Computed values

crystal	space group	theory	volume [Å³ per atom]
AsCu3KPRb2	#160	r2SCAN	26.0